| Compound | Symmetry | System | observed | Theory | Remark | Result |
|---|---|---|---|---|---|---|
| Ti₂W₂AlC₃ | P3m1 | (0001) in-plane biaxial strain of +1.5% | - | PET-OMat-S (machine-learned potential) | - | energy relative to the unstrained cell 6.989 meV/atom; mean in-plane stress, positive in tension 5.987 GPa |
| ThPt₂Ge₂ | P4/nmm | (001) in-plane biaxial strain of +1% | - | PET-OMat-S (machine-learned potential) | - | energy relative to the unstrained cell 1.406 meV/atom; mean in-plane stress, positive in tension 1.104 GPa |
| ZrW₂MoN₄ | P3m1 | - | - | GGA-PBEsol | - | calculated band gap 0.00 eV |
| Pb₂SbVO₆ | P4/mmm | - | - | HSE06 hybrid DFT | - | largest spin moment on one atom 1.485 μB |
| Ti4Fe2CN | P-3m1 | - | - | GGA-PBE | - | magnetic moment 0.18 μB per atom |
| TiVO₄ | Cmmm | (001) in-plane biaxial strain of +2% | - | MACE-MPA-0 (machine-learned potential) | - | energy relative to the unstrained cell 5.901 meV/atom; mean in-plane stress, positive in tension 4.474 GPa |
| ordered Ge₀.₃₇₅Si₀.₆₂₅ | Cm | - | - | r²SCAN+rVV10 | - | calculated band gap 0.63 eV |
| HfNbC2 | Fd-3m | - | - | DFT-LDA | - | density of states within about 0.4 eV of the Fermi level 0.306 states/eV per atom |
| Ga₃ScO₆ | Cm | -3.6% (001) biaxial strain, out-of-plane dimension fixed | - | GGA-PBEsol | - | calculated smallest direct gap 3.260 eV |
| SrAl₂HfO₆ | Imm2 | - | - | HSE06@PBE | - | calculated band gap 5.90 eV |
| WSTe | P-6m2 | +3% [1-100] uniaxial strain | - | PBE+D3(BJ) | - | energy relative to the unstrained cell 8.496 meV/atom; uniaxial stress, positive in tension 4.670 GPa |
| CoNi₃Si₈ | Pm-3m | (110) in-plane biaxial strain of -0.8% | - | GGA-PBEsol | doubtful | density of states within about 0.4 eV of the Fermi level 0.165 states/eV per atom |
| MoSiC₂ | R3m | - | - | PET-MAD-S 1.6 (machine-learned potential) | - | shear modulus (Hill average) 107.7 GPa; Young's modulus (Hill average) 276.6 GPa; elastic constant C11 383.7 GPa; elastic constant C12 128.5 GPa; elastic constant C13 115.9 GPa; elastic constant C33 429.7 GPa |
| titanium disulfide | P-3m1 | - | - | DFT-LDA | without LO-TO splitting | highest zone-center phonon 391 cm⁻¹ |
| strontium titanate | Amm2 | - | SrTiO3 (Pm-3m): band gap 3.2 eV (bulk) | GW (G0W0@PBE) | - | calculated band gap 3.42 eV |
| Al2NP | R3m | - | - | DFT-LDA | - | calculated band gap 0.00 eV |
| ordered Mg₀.₃₇₅Zn₀.₆₂₅O | Cm | - | - | HSE06@PBE | - | calculated band gap 3.39 eV |
| Ba₂Sb | I4/mmm | - | - | vdW-DF2 | - | density of states within about 0.2 eV of the Fermi level 0.499 states/eV per atom |
| RbLiMgF₄ | P4/mmm | - | - | SevenNet-0 (machine-learned potential) | without LO-TO splitting | highest zone-center phonon 515 cm⁻¹ |
| ZrWS₄ | P-6m2 | (0001) in-plane biaxial strain of -2% | - | GFN1-xTB (tight binding) | doubtful: it relaxed to a cell whose proportions differ from the given one's by over 8% | volume 18.5 Å³ per atom |
| In2SbBi | P4mm | +1.2% biaxial strain in the (110) plane | - | DFT-LDA | - | volume 28.7 Å³ per atom |
| molybdenum ditelluride | - | two-dimensional (2D) nanosheet, uniaxially strained in-plane by +4.5%, normal to a shortest lattice vector | - | HSE06@PBE | - | calculated smallest direct gap 1.487 eV |
| SnMoS₄ | P-6m2 | (0001) in-plane biaxial strain of +2.4% | - | rev-vdW-DF2 | - | volume 20.7 Å³ per atom |
| Ga₂NP | P-3m1 | same cell size and shape as Al₂NP | - | r2SCAN meta-GGA | - | density of states within about 0.2 eV of the Fermi level 0.278 states/eV per atom; mean Fermi velocity 10.66 10⁵ m/s |